Simulation summary

When indium replacing strontium (In_{Sr}) in Sr2SnO4 (#64) (1/8 substitution) is calculated with r²SCAN, the total magnetic moment per cell is 1 μ_B and the largest local magnetic moment (spin contribution) is 0.173 μ_B.
We ran r2SCAN+D3(BJ) on indium replacing germanium (In_{Ge}) in Ba2GeP2 (#14) (1/8 substitution) and found that its total magnetic moment per cell is 1 μ_B and its largest local magnetic moment (spin contribution) is 0.083 μ_B.
When vanadium replacing molybdenum in 2H-MoTe2 (#194) (1/8 substitution) is calculated with DSH, the total magnetic moment per cell is 1 μ_B and the largest local magnetic moment (spin contribution) is 1.996 μ_B.
We ran r2SCAN+D3(BJ) on a neutral vacant magnesium site (Va_{Mg}) (site 4 of 5) in anti-B-sesquioxide-type Mg3N2 (#12) (45 atoms/cell) and found that its total magnetic moment per cell is 2 μ_B and its largest local magnetic moment (spin contribution) is 0.357 μ_B.
When a neutral vacant gadolinium site (Va_{Gd}) in GdH2O2Cl (#11) (24 atoms/cell) is calculated with r²SCAN, the total magnetic moment per cell is 22 μ_B and the largest local magnetic moment (spin contribution) is 6.929 μ_B.
When N substituting for O (site 1 of 4) in Zr2TiGeO8 (Cmm2) (1 in 16) is calculated with WC, the total magnetic moment per cell is 1 μ_B and the largest local magnetic moment (spin contribution) is 0.711 μ_B.
When a neutral vacant silicon site (Va_{Si}) in ZnSiO3 (#62) (40 atoms/cell) is calculated with r²SCAN (remark: doubtful: the moment doesn't fit the electron count, so bands are partly filled on this k-mesh), the total magnetic moment per cell is 3.736 μ_B and the largest local magnetic moment (spin contribution) is 0.234 μ_B.
When silver replacing lithium (Ag_{Li}) in LiBa2RuO6 (#225) (1/4 substitution) is calculated with HSE, the total magnetic moment per cell is 5.961 μ_B and the largest local magnetic moment (spin contribution) is 1.078 μ_B.
When tungsten replacing silicon (W_{Si}) (site 4 of 8) in 24R-SiC (W doping level: 12.5%) is calculated with GGA-PBEsol (remark: doubtful), the total magnetic moment per cell is 0.113 μ_B and the largest local magnetic moment (spin contribution) is 0.021 μ_B.
When a neutral vacant iron site (Va_{Fe}) (site 1 of 2) in ZnFePO5 (#2) (32 atoms/cell) is calculated with vdW-DF-cx, the total magnetic moment per cell is 4 μ_B and the largest local magnetic moment (spin contribution) is 3.148 μ_B.
When a neutral vacant palladium site (Va_{Pd}) (site 3 of 5) in CrPd14Ga (#123) (32 atoms/cell) is calculated with HSE (remark: doubtful), the total magnetic moment per cell is 2.198 μ_B.
We ran rVV10 on a neutral selenium-on-molybdenum antisite defect (Se_{Mo}) in WMoSe4 (#160) (24 atoms/cell) (remark: doubtful: the moment doesn't fit the electron count, so bands are partly filled on this k-mesh) and found that its total magnetic moment per cell is 0.625 μ_B and its largest local magnetic moment (spin contribution) is 0.255 μ_B.
We ran GGA-PBEsol on Co substituting for Ta in ferroelectric LiTaO3 (R3c) (1 in 8) and found that its total magnetic moment per cell is 2 μ_B and its largest local magnetic moment (spin contribution) is 1.134 μ_B.
We ran GGA-PBEsol on titanium replacing gallium (Ti_{Ga}) (site 1 of 2) in epsilon-GaSe (1/16 substitution) and found that its total magnetic moment per cell is 1 μ_B and its largest local magnetic moment (spin contribution) is 0.650 μ_B.
When copper replacing palladium (Cu_{Pd}) in FePd2Ni7 (#10) (1/6 substitution) is calculated with HSE (remark: doubtful: the cells may be in different spin or electronic states, so their differences needn't come from the stated change), the total magnetic moment per cell is 29.71 μ_B.
When cadmium replacing copper (Cd_{Cu}) in Ba2CuBiO6 (#139) (1/4 substitution) is calculated with GGA-PBEsol (remark: doubtful: the moment doesn't fit the electron count, so bands are partly filled on this k-mesh), the total magnetic moment per cell is 0.706 μ_B and the largest local magnetic moment (spin contribution) is 0.239 μ_B.
We ran r²SCAN on a neutral iodine-on-lithium antisite defect (I_{Li}) in LiNi2IO6 (#146) (40 atoms/cell) (remark: doubtful) and found that its total magnetic moment per cell is 1.997 μ_B.
When a neutral cobalt-on-tantalum antisite defect (Co_{Ta}) in Ti2Ta2Co (#139) (25 atoms/cell) is calculated with BEEF-vdW (remark: doubtful), the total magnetic moment per cell is 1.693 μ_B.
We ran GGA-PBEsol on chromium replacing cadmium (Cr_{Cd}) in chalcopyrite CdSiP2 (1/10 substitution) and found that its total magnetic moment per cell is 4 μ_B and its largest local magnetic moment (spin contribution) is 3.152 μ_B.
We ran GGA-PBEsol on sulfur replacing bromine (S_{Br}) in Cs2PdI2Br4 (#139) (1/16 substitution) and found that its total magnetic moment per cell is 1 μ_B and its largest local magnetic moment (spin contribution) is 0.401 μ_B.
We ran GGA-PBEsol on Co substituting for Si in Zn2SiO4-V (Imma) (1 in 4) and found that its total magnetic moment per cell is 5 μ_B and its largest local magnetic moment (spin contribution) is 2.852 μ_B.
We ran r²SCAN on Sb substituting for Si in Cu2MnSiSe4 (I-42m) (1 in 4) and found that its total magnetic moment per cell is 19.04 μ_B and its largest local magnetic moment (spin contribution) is 4.411 μ_B.
We ran PBEsol+SOC on P substituting for O (site 4 of 4) in NaI3O8 (P-4) (6.25% P) and found that its total magnetic moment per cell is 1 μ_B, its largest local magnetic moment (spin contribution) is 0.376 μ_B and its largest absolute orbital contribution to an atom's magnetic moment is 0.005 μ_B.
When a neutral vacant chromium site (Va_{Cr}) in CrAsSe (#29) (24 atoms/cell) is calculated with r²SCAN, the total magnetic moment per cell is 18 μ_B and the largest local magnetic moment (spin contribution) is 3.084 μ_B.
When sulfur replacing chlorine (S_{Cl}) (site 3 of 6) in FeCl3 (#1) (1/24 substitution) is calculated with r²SCAN, the total magnetic moment per cell is 1 μ_B and the largest local magnetic moment (spin contribution) is 3.796 μ_B.
We ran GGA-PBEsol on zirconium replacing vanadium (Zr_{V}) in Nb2VPt (#131) (1/8 substitution) (remark: doubtful: the cells may be in different spin or electronic states, so their differences needn't come from the stated change) and found that its total magnetic moment per cell is 0.571 μ_B.
We ran r2SCAN+D3(BJ) on a neutral interstitial fluorine atom (F_{i}) in Na5HCl4 (#139) (30 atoms/cell) and found that its total magnetic moment per cell is 1 μ_B and its largest local magnetic moment (spin contribution) is 0.271 μ_B.
We ran r2SCAN+rVV10 on cobalt replacing indium (Co_{In}) (next to 1 Ga and 3 S) in InGaSSe (#160) (Co doping level: 25%) (remark: doubtful: the moment doesn't fit the electron count, so bands are partly filled on this k-mesh) and found that its total magnetic moment per cell is 1.75 μ_B and its largest local magnetic moment (spin contribution) is 1.598 μ_B.
We ran r2SCAN+rVV10 on indium replacing lead (In_{Pb}) in SrPbHf2O6 (#38) (1/4 substitution) and found that its total magnetic moment per cell is 1 μ_B and its largest local magnetic moment (spin contribution) is 0.212 μ_B.
When gallium replacing tin (Ga_{Sn}) in Cs2SnCl3Br (#107) (1/5 substitution) is calculated with r2SCAN+D3(BJ), the total magnetic moment per cell is 0.956 μ_B and the largest local magnetic moment (spin contribution) is 0.311 μ_B.
We ran Hartree-Fock on V substituting for Te in alpha-TeO2 (P41212) (1 in 8) and found that its total magnetic moment per cell is 1 μ_B and its largest local magnetic moment (spin contribution) is 0.849 μ_B.
We ran r²SCAN on nitrogen replacing oxygen (N_{O}) (site 1 of 9) in US2O9 (#2) (1/18 substitution) and found that its total magnetic moment per cell is 0.999 μ_B and its largest local magnetic moment (spin contribution) is 0.562 μ_B.